First-principles data

With r2SCAN+rVV10 with HSE06 band edges, we obtain for Au(001) on SiO2(110) (rutile structure) an electron barrier height of 3.95 eV. When Au on SiO2 (amorphous) is measured, the Schottky barrier for electrons is 4.1 eV (film, photoresponse). Calculations on the BePd–ZnO (0001) interface with r2SCAN yield an interface energy of -1.98 J/m^2. With HSE06, we obtain for P substituting for Si at the NiSi2(001)/Si(001) interface (1.69×10¹⁴ atoms/cm²) (remark: the Fermi level reaches a band edge; an idealized interface; the same calculation in r2SCAN failed its lab check) an n-type Schottky barrier ΦBn of -0.04 eV and a p-type SBH of 1.19 eV. With r2SCAN with hybrid band edges, we obtain for amorphous Ba0.7Ta0.3O1.45 on Si3Ge (remark: a learned potential made the glass; this method failed its lab check) a conduction-band offset (Ba0.7Ta0.3O1.45 minus Si3Ge) of 1.766 eV and a valence-band offset (Si3Ge minus Ba0.7Ta0.3O1.45) of 2.428 eV. Calculations on cubic ZnSe (111)A/rhombohedral InSe (0001) with r2SCAN+rVV10 yield a W_sep of 0.36 J/m^2, a minimum interfacial distance of 2.93 Å and a potential step due to the interface dipole of 0.49 eV. Calculations on amorphous Lu0.6Ta0.4O1.16N0.5 on GaN with r2SCAN with hybrid band edges (remark: a learned potential made the glass; this method failed a lab check: barrier for electrons) yield a conduction-band offset (Lu0.6Ta0.4O1.16N0.5 minus GaN) of 0.881 eV. With r2SCAN+rVV10, we obtain for cubic CoSi2 (111)/trigonal SnSe2 (0001) a minimum interfacial distance of 2.30 Å and a potential step due to the interface dipole of -0.21 eV. Calculations on tetragonal TeO2 (101)/face-centered cubic Au (100) with r2SCAN+rVV10 (remark: an idealized interface; this method failed its lab check) yield an inverse interfacial capacitance density including ionic relaxation of -1.2 m²/F and a relaxed-ion interfacial contribution to the equivalent oxide thickness of -0.4 Å. Calculations on the CoSn2–GaAs (110) interface with r2SCAN yield an interface energy of 0.74 J/m^2. With r2SCAN+rVV10, we obtain for R-3m KDyS2(0001) on Pn-3m SiC2N4(100) a W_sep of 0.34 J/m^2, a minimum interfacial distance of 2.76 Å and a potential step due to the interface dipole of -3.86 eV. Calculations on Pbam Ca2SnO4(010) on Pnma LaGaO3(110) with r2SCAN+rVV10 with HSE06 band edges yield a valence-band offset (Ca2SnO4 minus LaGaO3) of -0.06 eV and a conduction-band offset (Ca2SnO4 minus LaGaO3) of -1.09 eV. With HSE06 with spin–orbit coupling, we obtain for the interface of GaAsP (P fraction 0.3125) with AlAsP (P fraction 0.9375) grown on GaAs(001) a conduction-band offset (AlAs0.0625P0.9375 minus GaAs0.6875P0.3125) of -0.469 eV, a valence-band offset (GaAs0.6875P0.3125 minus AlAs0.0625P0.9375) of 0.790 eV, a calculated band gap of GaAs0.6875P0.3125 of 1.550 eV and a calculated band gap of AlAs0.0625P0.9375 of 1.871 eV. With r2SCAN+rVV10, we obtain for Cmcm Pd3S(110) on P212121 Ag2GeO3(011) a minimum interfacial distance of 2.08 Å and a potential step due to the interface dipole of 0.51 eV. Calculations on a-Ga0.7Ti0.3O1.65 deposited on Ge with r2SCAN (remark: a learned potential made the glass; this method failed its lab check) yield a mass density of the insulator of 4.317 g cm⁻³ and an optical permittivity of the dielectric of 3.647. With r2SCAN+rVV10, we obtain for cubic Ir (111)/trigonal SrMg2Bi2 (0001) (remark: this method failed a lab check: work of separation) a W_sep of 2.24 J/m^2. With r2SCAN+rVV10, we obtain for ML PdS2 in contact with Rh (111) (remark: the sheet didn't stay whole) an unrelaxed work of separation W_sep of 2.163 J/m^2, a height of the monolayer above the substrate surface of 2.003 Å, a WF of the contact of 5.222 eV and a vacuum level (VL) shift due to the added sheet of -0.112 eV. Calculations on W (110) deposited on NbC (001) with r2SCAN+rVV10 yield a W_sep of 3.96 J/m^2, a work of adhesion (capped at twice the metal surface energy) of 3.96 J/m^2, a wetting angle θ of 89 degrees and an interfacial spacing d of 1.44 Å. With r2SCAN, we obtain for YPd3 on O-terminated diamond(001) an interface energy of -3.33 J/m^2. Calculations on Pnma PdSi(011) on P63/mmc YCuO2(10-10) with r2SCAN+rVV10 with HSE06 band edges (remark: this method failed a lab check: a barrier's change between two metals on one substrate) yield an electron barrier height of 1.40 eV and a hole barrier height of 2.53 eV. With HSE06 with spin–orbit coupling, we obtain for MgS/In0.75Al0.25P on Ge(110) (remark: this method failed a lab check: barrier for electrons) a conduction-band offset (In0.75Al0.25P minus MgS) of -0.438 eV. With r2SCAN, we obtain for the Ta2Ni–Si (001) interface an interface energy of 0.33 J/m^2. With r2SCAN+rVV10, we obtain for hexagonal LaSeF (10-10)/orthorhombic Sb2Se3 (100) a W_sep of 0.20 J/m^2, a minimum interfacial distance of 2.71 Å and a potential step due to the interface dipole of 0.18 eV. With r2SCAN+rVV10 with HSE06 band edges, we obtain for Cmcm BaCu4S3(010) on R-3m NaTmS2(0001) (remark: 4f levels left out) a valence-band offset (BaCu4S3 minus NaTmS2) of 1.75 eV and a conduction-band offset (BaCu4S3 minus NaTmS2) of -0.55 eV. Calculations on amorphous Ba2La2O5 on 4H-SiC with dielectric-dependent PBE0 (remark: a learned potential made the glass) yield a calculated insulator bandgap Eg of 4.245 eV.